Computed values

| Compound | Space group | System | Theory | Remark | Result |
|---|---|---|---|---|---|
| outward diffusion of H at the Ru(10-11) surface | - | 1.5 H atoms/nm², from its most stable site 2.15 to 4.3 Å deep to that up to 2.15 Å deep, no tunneling | BEEF-vdW + harmonic transition-state theory on rescaled rev-vdW-DF2 geometries and vibrations | the same calculation in rev-vdW-DF2 missed its lab check | log₁₀(k/s⁻¹) at 200 °C 7.2; log₁₀(k/s⁻¹) at 300 °C 8.2; log₁₀(k/s⁻¹) at 400 °C 8.9 |
| gaseous Ir(OAc)3 | - | name: tris(acetato)iridium | G0W0@ωB97X-D3(BJ)//ωB97X-D3(BJ) | not checked against measurements | ionization energy of occupied level 1, counted from the highest, degenerate levels grouped 8.3 eV; ionization energy of occupied level 2, counted from the highest, degenerate levels grouped 8.7 eV; ionization energy of occupied level 3, counted from the highest, degenerate levels grouped 10.9 eV; ionization energy of occupied level 4, counted from the highest, degenerate levels grouped 11.2 eV; ionization energy of occupied level 5, counted from the highest, degenerate levels grouped 11.5 eV; ionization energy of occupied level 6, counted from the highest, degenerate levels grouped 12.1 eV |
| rhombohedral ordered PbZr0.5Ti0.5O3 | R3m | substitutional vanadium impurity at the Ti site | DD-RSH-CAM | less sure for a partly filled d or f shell; this method missed its lab check | E(0/+) - E_VBM 1.24 eV; E_CBM - E(0/+) 3.18 eV; E(-/0) - E_VBM 1.96 eV; E_CBM - E(-/0) 2.45 eV |
| Ruddlesden-Popper phase Sr4Ti3O10 with 2 Zr substituted for Ti in a cell of 2 formula units | - | energetically most favorable arrangement found, stress-free cell (P21/c) | DD-PBE0 on r2SCAN+rVV10 geometries | not checked against measurements; the Ruddlesden-Popper cell can't hold tilts that may lower it | calculated band gap Eg 3.8 eV |
| cubic Cu2O | Pn-3m | substitutional Cl impurity at the O site, spin-polarized, total moment 0 μB at charge state +1 and 1 μB at charge state 0 | DD-r2SCAN + one-dimensional multiphonon theory with HSE06 coupling | it has rearranged away from the named sites; one charge is never the lowest (negative U); one vibration describes it poorly; from an extrapolated curve; other routes probably dominate; such values missed their lab check badly, and real capture can be far faster | electron trapping cross-section at 300 K, direct multiphonon mechanism, trap charge +1 before capture 2.9e-16 cm² |
| borosilicate glass with a 4:15 molar ratio of boron to silicon (model composition Si30B8O72) | - | reaction B-O + H2 → B-H + H-O of one molecule with one B-O bond, site selected for a low-lying product state, B–O distance 1.38 Å, first shell of 3 O for the attacked B and 2 B for the leaving O, B–O–B = 130° | rev-vdW-DF2 on r2SCAN+rVV10 geometries | not checked against measurements; the glass is a bond-switching model | pre-reactive complex energy relative to the separated reactants (free molecule and empty glass) -0.13 eV |
| NbN(100), starting from the clean surface, with 2.6 N per nm² each exchanged for 3 F | - | removal of one surface atom as NbF5(g), 0.78 nm² supercell | rev-vdW-DF2//r2SCAN+rVV10 | not checked against measurements; an upper bound | ΔE_removal at the most favorable site found, with any ligands drawn from the surface 4.27 eV |
| alpha-Al2O3 | R-3c | Mg on Al's site next to Zr on Al's site, charge -1, spin 1/2, about C1 symmetry, nucleus: Zr with 6 O at 1.97 to 2.21 Å, part of the defect and with the most spin | r2SCAN on HSE06 geometries | hardly checked against measurements for such a metal; the orbital term is left out, and may be large; the isotropic part lacks core polarization; in a test radical the isotropic part was over 25% off the all-electron value | ⁹¹Zr dipolar hyperfine term T (A∥ = a_iso + 2T) 25.0 MHz |
| Si0.5Ge0.5(100) p(2×2), clean, with buckled (asymmetric) dimers | - | etch step (*Ge)(*GeF)(*Si)SiF → (*Ge)(*Si)SiF2 + *Ge (F moving from its neighbour; once the site has reacted with 1 F2), cell area 1.22 nm² | r2SCAN+rVV10 | one random arrangement of the alloy | Si-F distance at the transition state (a bond that the reaction forms) 2.09 Å; germanium–fluorine separation in the transition state for the bond that breaks 1.96 Å; TS imaginary frequency (lower bound) 223 1/cm |
| monoclinic ZnGaInO4 | P2/m | Si–vacancy complex (Si_Ga–V_In), cations ordered, In site with 6 O at a mean 2.19 Å, net moment 1 μB at charge +1 and 2 μB at charge 0, taken in its metastable configuration at charge +1 and at charge 0 | HSE06 + one-dimensional multiphonon theory | the same atoms are lower as another defect; may be a broken-symmetry spin state; one charge is never the lowest (negative U); depends on the cell's size; from an extrapolated curve; such values missed their lab check badly, and real capture can be far faster | σp(T = 300 K) for direct multiphonon capture of a hole at a defect of charge 0 1e-16 cm²; σp(T = 150 K) for direct multiphonon capture of a hole at a defect of charge 0 1.5e-17 cm²; σp(T = 450 K) for direct multiphonon capture of a hole at a defect of charge 0 2.5e-16 cm²; hole capture coefficient Cp at 300 K by direct multiphonon capture, initial charge state 0 8.4e-10 cm³/s; Ea of the hole-capture cross-section σp(T) around 300 K (initial charge state q = 0) 0.06 eV |
| amorphous oxide of In and Zn in the atomic ratio 1:5 | - | Zn atom (bonded to 4 O; 2.95 Å from the defect) at an O vacancy holding one H (charge +1; as H on metal; the missing O was bonded to 2 In and 1 Zn; nearest metals Zn at 2.0 Å, In at 2.1 Å, In at 2.5 Å, Zn at 2.8 Å and Zn at 3.2 Å) | r2SCAN meta-GGA | not checked against measurements; a learned potential made the glass; without the cell's charged background, about 0.2 eV higher per unit of positive charge; with the core hole its sign may differ | Zn 1s binding energy shift in the initial-state approximation, relative to the Zn mean in the pristine film -0.20 eV; ΔEB(Zn 1s, initial state) with respect to the same site in the defect-free cell 0.05 eV |
| *CH2CH(CH2)O → *CH2CHCH2 + *O over Rh(100) | - | - | harmonic transition-state theory on optB88-vdW//rev-vdW-DF2 | the same calculation in rev-vdW-DF2 missed its lab check on barriers | log10 kf(200 °C) in s⁻¹ 7.8; log10 kf(300 °C) in s⁻¹ 8.8; log10 kf(400 °C) in s⁻¹ 9.6; base-10 logarithm of the per-site reverse rate constant in s⁻¹ at 300 °C and unit coverages 1.5 |
| OH-terminated α-cristobalite SiO2(101) with 4.9 single Si-OH groups per nm² | - | band of the In-O stretch of O bonded to Hf and In (one mode per cell) at the reacting site after the step Hf-O-H* + InMe3 → Hf-O-InMe2* + CH4 (earlier: HfCl4 binds at O-H and loses Cl as HCl, then H2O replaces the grafted group's Cl with OH, releasing HCl (three times)), 1.6 nm² surface cell | DFT (PBEsol) | the product may have lower forms | average bond length for the stretching mode 2.163 Å |
| reaction Zr(CH3O)(MeCp)2* → Zr(MeCp)2* + CH3O* on Al-terminated D023-ZrAl3(110) | - | - | rev-vdW-DF2 | the barrier may be far too high, as the path may not begin at the reactant's lowest pose | length of the breaking Zr-O bond in the transition state 3.46 Å; imaginary frequency of the transition state (magnitude, rigid slab) 64 1/cm; net atomic Bader charges summed over the adsorbate in the transition state -0.96 e; ZPE(TS) − ZPE(reactant state) -0.11 eV |
| sinoite (Si2N2O) | - | N–O complex (N_O–O_N), charge -1, spin 1/2, about C1 symmetry, nucleus: N with 2 Si at 1.61 to 1.62 Å, part of the defect, 4.41 Å from the atom with the most spin | DD-PBE0 on HSE06 geometries | this charge is never the stable one | ¹⁴N isotropic hyperfine coupling constant 0.04 MHz; dipolar hyperfine coupling T of ¹⁴N (A∥ = A_iso + 2T) 0.13 MHz; ¹⁴N nuclear quadrupole coupling constant 0.97 MHz; N↑ − N↓ in the atom's Voronoi cell 0.002 electrons |
| C* on F-precovered, Si-terminated tetragonal WSi2(112) (4.8 F/nm²) | - | supercell area of 1.24 nm² | rev-vdW-DF2 | the surface itself rearranges | Bader net charge Q_ads -1.92 e; adsorption-induced work function change -0.01 eV; highest unscaled harmonic adsorbate frequency ω_max 818 1/cm |